Calculated properties

DFT-r2SCAN predicts that near-interface Si dangling bond (N3 backbonds) + SH, Si$_3$N$_4$ on polar GaN (amorphous Si$_3$N$_4$ on GaN(000$\bar{1}$) (N face), interface no. 2, 1.0 Å from the interface into the Si$_3$N$_4$) (remark: one site in one model; the site was built around H, so may be tight; a lower structure may be missing; the passivant also bonds to other atoms; the passivant doesn't stay bonded at the defect; the defect moves or rebonds away from this site; not checked against measurements) has a SH removal energy to a free SH radical with E$_F$ at the GaN valence-band maximum of 3.83 eV and a ΔE$_b$ (positive if bound) vs. free •SH, E$_F$ = (E$_{VBM}$ + E$_{CBM}$)/2 of GaN of 2.58 eV. RPBE//r2SCAN+rVV10 predicts that the reaction Ga(hfac)* + Hhfac(g) → Ga(hfac)2* + H* (on O) at a top Ga atom (originally bonded to 3 O) on pristine β-Ga$_2$O$_3$(010) (1.37 nm² supercell) (remark: not checked against measurements; a state may be metastable; crowded by its periodic images; the surface is metastable, as it has a lower form) has a reaction energy of ligand uptake of -1.19 eV. r2SCAN+rVV10 predicts that a cluster of 5 iridium atoms on a silanized, (101)-oriented α-cristobalite SiO$_2$ substrate with 2.4 trimethylsilyloxy and 2.4 OH groups per square nanometre (remark: this method missed its lab check; reactions weren't searched for, so a lower one may exist) has an energy of the configuration with broken surface bonds relative to the lowest-energy intact one of -2.43 eV. DFT-HSE06 gives an O vacancy near the interface of HfO2/SiO2 on Si(001) (model 2) (d = 3.7 Å on the amorphous HfO$_2$ side of interface 3 (second SiO$_2$/HfO$_2$ interface), coordinated by 3 Hf) (remark: one site in one model; shallow levels aren't counted; a lower structure may be missing) a charge state of lowest formation energy over the whole Si band gap of 2 e. RPBE//r2SCAN+rVV10 predicts that the reaction 1/2 F2(g) → F(surface) on iridium (100) surface, bare before adsorption, with 10.2 × 10¹⁴ F atoms/cm² adsorbed (1.18 nm² supercell) (remark: r2SCAN+rVV10 missed its lab check) has a cumulative average reaction energy up to this coverage, starting from zero of -2.18 eV and a mean energy change of the reaction on going from 6.8 nm⁻² to this coverage of -1.91 eV. rev-vdW-DF2 predicts that Rh(cod)Cp adsorbed on Rh(211) precovered with 1.1 (Cp) per nm² (1.78 nm² cell, cod: 1,5-cyclooctadiene) has a nearest-neighbor distance from adsorbate Rh to surface Rh of 2.68 Å, a minimum bond length from adsorbed-species carbon to surface rhodium of 2.03 Å, a longest rhodium-carbon bond length in the adsorbate of 2.23 Å and a longest intra-adsorbate C-C bond length of 1.54 Å. DFT-HSE06 gives the F-decorated O vacancy close to the interface of HfO$_2$ on Si(001) (a-HfO$_2$ region, 1.1 Å from interface 1 (top face of Si(001) facing HfO$_2$)) (remark: one site in one model; this method missed its lab check) an A$_{iso}$(29Si) of the atom with the highest spin population, q = 0 of -310.0 MHz. G0W0@ωB97X-D3(BJ)//ωB97X-D3(BJ) gives gaseous IrH(CO) (name: carbonylhydridoiridium) (remark: not checked against measurements) an ionisation energy of occupied level 7, counted from the highest, degenerate levels grouped of 16.2 eV, an ionisation energy of occupied level 8, counted from the highest, degenerate levels grouped of 19.0 eV and an ionisation energy of occupied level 9, counted from the highest, degenerate levels grouped of 34.1 eV. r2SCAN+rVV10 gives the removal of one surface atom as InCl3(g) on bixbyite-type In$_2$O$_3$(111) with 6.8 HCl per nm² adsorbed on the clean surface (1.78 nm² supercell) (remark: not checked against measurements; a rebuilt layer, which a real surface needn't reach; an upper bound) a removal energy of the most easily removed site found, with surface species providing any ligands of 2.17 eV. r2SCAN+rVV10 predicts that Zr(NMe2)4 adsorbed on Si(111), with one CH3 on each top Si atom (undissociated, 0.87 molecules/nm²) (remark: not checked against measurements) has a ΔE$_{ads}$ (negative means binding) of -0.59 eV. HSE06 ΔSCF on r2SCAN+rVV10 geometries predicts that a surface Ga atom (bonded to 3 N, and to F of the adsorbate; 0.1 Å below the adsorbate-free surface's top heavy atom) beside intact adsorbed BF3 on pristine GaN(10$\bar{1}$0) (adsorbate coverage of 1.01 per nm²) (remark: its lab check passed, but had no case like this; partly dissociated, with a bond stretched by over 18%) has a Ga 2p3/2 relative binding energy (substrate line set to zero) of 0.52 eV. r2SCAN ΔSCF predicts that a Zn atom (neighbours O at 1.97, 2.04, 2.07 and 2.16 Å; H at 1.73 Å; nearest metal In at 2.99 Å; 1.52 Å from the defect) at an O vacancy holding one H (charge -1; as H on metal; the missing O was bonded to 1 In, 1 Ga and 1 Zn; nearest metals Zn at 1.5 Å, In at 2.1 Å, Ga at 2.5 Å, Zn at 3.3 Å and Zn at 3.4 Å) in a-InGaZnO (In:Ga:Zn = 5:1:3) (remark: not checked against measurements; a learned potential made the glass; it may ionize in a larger cell; metals trap two of the electrons, and in HSE06 such forms are almost never as stable as charge +1; without the cell's charged background, about 0.2 eV higher per unit of positive charge) has a Zn 2p core-level binding energy shift relative to the Zn average in the defect-free film of -0.51 eV.